Computed values

Calculations on ZnZr(SO4)3 in R3c, #161 with r2SCAN yield a formation energy of -1.88 eV per atom.

With r2SCAN, we obtain for MgNbRhZn in F-43m, #216 a formation energy of -0.32 eV per atom.

With r2SCAN, we obtain for CsKSnO3 in Cmcm, #63 a formation energy of -1.77 eV per atom.

With r2SCAN+rVV10, we obtain for CsBiZn2Br8 in R-3, #148 a formation energy of -1.12 eV per atom.

With r2SCAN+rVV10, we obtain for Ba3GaS4Cl in Pnma, #62 a formation energy of -2.20 eV per atom.

With r2SCAN, we obtain for YAl6Si18O2N30 in P1, #1 a formation energy of -1.39 eV per atom.

Calculations on Rh2CdGa in P4/mmm, #123 with r2SCAN yield a formation energy of -0.51 eV per atom.

With r2SCAN, we obtain for FeCo2 in Cmmm a formation energy of -0.10 eV per atom.

With r2SCAN, we obtain for K3AmF8 in I4/mmm, #139 a formation energy of -3.14 eV per atom.

With r2SCAN, we obtain for ScMgAl2 in P4/mmm, #123 a formation energy of -0.36 eV per atom.

With r2SCAN, we obtain for Zr2Ni14Si3 in R-3m, #166 a formation energy of -0.47 eV per atom.

With r2SCAN, we obtain for Sc4GaSbO in Cmcm, #63 a formation energy of -1.45 eV per atom.

Calculations on EuCu3Fe4O12 in Im-3 with r2SCAN+U yield a formation energy of -1.54 eV per atom.

With r2SCAN, we obtain for HfPd9Bi2 in P4/mmm, #123 a formation energy of -0.44 eV per atom.

Calculations on K3Pu2ZrSe6 in C2/m, #12 with r2SCAN+rVV10 yield a formation energy of -1.75 eV per atom.

With r2SCAN+U, we obtain for CsSrTiF6 in Imma, #74 a formation energy of -3.75 eV per atom.

Calculations on BaEu2NiO5 in Immm, #71 with r2SCAN+U yield a formation energy of -2.72 eV per atom.

Calculations on Rb2MnCl2F2 in I4/mmm, #139 with r2SCAN+U yield a formation energy of -2.53 eV per atom.

With r2SCAN, we obtain for Y2RuPt in P4/mmm, #123 a formation energy of -0.82 eV per atom.

Calculations on K3Ca2USe6 in C2/m, #12 with r2SCAN+rVV10 yield a formation energy of -1.81 eV per atom.

Calculations on Pd8SiSb2 in C2/m, #12 with r2SCAN yield a formation energy of -0.47 eV per atom.

With r2SCAN, we obtain for Mg2Rh5SnB2 in P4/mbm, #127 a formation energy of -0.63 eV per atom.

Experimentally, NaClO4·H2O (C2/c) has a formation enthalpy of -678 kJ/mol for NaClO4(H2O) (monoclinic, 298 K). With r2SCAN, we obtain for NaClO4·H2O in C2/c, #15 a formation energy of -0.78 eV per atom.

Calculations on RbNaCuBr4 in P-1, #2 with r2SCAN+rVV10 yield a formation energy of -1.22 eV per atom.